Calculated properties

Task: estimate the r²SCAN result for monoclinic Rb2B2Se7 in C2/c, no. 15.
Answer: shear modulus 7 GPa and modulus of elasticity 19 GPa

Task: estimate the r²SCAN result for Fe3GaSi2 in P6/mmm.
Answer: shear modulus 98 GPa and modulus of elasticity 241 GPa

Task: estimate the r²SCAN result for chalcopyrite LiInTe2.
Answer: shear modulus 12 GPa and modulus of elasticity 31 GPa

Task: estimate the r²SCAN result for Zn7Ta8WO28 in P1.
Answer: shear modulus 54 GPa and modulus of elasticity 141 GPa

Q: What does r²SCAN give for cubic Hf7NbN8 in Fm-3m, no. 225?
A: The shear modulus is 163 GPa and the modulus of elasticity is 411 GPa.

Q: What does r2SCAN+rVV10 give for La9Sb5O5 in P4/n?
A: The shear modulus is 34 GPa and the modulus of elasticity is 89 GPa.

Q: What does r2SCAN+U give for monoclinic CrP2O7 in P21, no. 4?
A: The shear modulus is 46 GPa and the modulus of elasticity is 112 GPa.

Q: What does r²SCAN give for orthorhombic Mg2Pd5Sb in Pbam, no. 55?
A: The shear modulus is 36 GPa and the modulus of elasticity is 100 GPa.

Q: What does r2SCAN+rVV10 give for Sr4CaO5 in I4/m?
A: The shear modulus is 64 GPa and the modulus of elasticity is 159 GPa.

Q: What does r2SCAN+rVV10 give for tetragonal Sr2Ca2As2O in I4/mmm, no. 139?
A: The shear modulus is 44 GPa and the modulus of elasticity is 106 GPa.

Q: What does r²SCAN give for orthorhombic Cs2Zn3S4 in Ibam, no. 72?
A: The shear modulus is 19 GPa and the modulus of elasticity is 47 GPa.

Q: What does r²SCAN give for beta-Mn-type Pd3Ag2S?
A: The shear modulus is 23 GPa and the modulus of elasticity is 66 GPa.

Q: What does r2SCAN+rVV10 give for orthorhombic LiInSe2?
A: The shear modulus is 14 GPa and the modulus of elasticity is 38 GPa.

Q: What does r2SCAN+rVV10 give for orthorhombic ThReB4 in Cmmm, no. 65?
A: The shear modulus is 200 GPa and the modulus of elasticity is 473 GPa.

Task: estimate the r²SCAN result for tetragonal GdAg2 in I4/mmm, no. 139.
Answer: shear modulus 28 GPa and modulus of elasticity 76 GPa

Task: estimate the r2SCAN+rVV10 result for monoclinic RbSH in P21/m, no. 11.
Answer: shear modulus 6 GPa and modulus of elasticity 16 GPa

Q: What does r2SCAN+rVV10 give for monoclinic KCuTe2 in P21/c, no. 14?
A: The shear modulus is 10 GPa and the modulus of elasticity is 26 GPa.

Q: What does r²SCAN give for hexagonal LiBC in P63/mmc, no. 194?
A: The shear modulus is 140 GPa and the modulus of elasticity is 324 GPa.

Task: estimate the r2SCAN+rVV10 result for hexagonal Y10Tl3Sb3 in P-62m, no. 189.
Answer: shear modulus 46 GPa and modulus of elasticity 112 GPa

Q: What does r²SCAN give for trigonal Sc3Fe8Al in P3m1, no. 156?
A: The shear modulus is 63 GPa and the modulus of elasticity is 160 GPa.

Q: What does PBEsol give for orthorhombic Sc2GaTe in Cmcm, no. 63?
A: The shear modulus is 45 GPa and the modulus of elasticity is 112 GPa.

Task: estimate the r²SCAN result for L12 Mn3Sb.
Answer: shear modulus 43 GPa and modulus of elasticity 106 GPa

Q: What does r²SCAN give for orthorhombic NbNiGe in Pnma, no. 62?
A: The shear modulus is 78 GPa and the modulus of elasticity is 208 GPa.

Q: What does r²SCAN give for tetragonal Ta5W4 in I4/mmm, no. 139?
A: The shear modulus is 74 GPa and the modulus of elasticity is 202 GPa.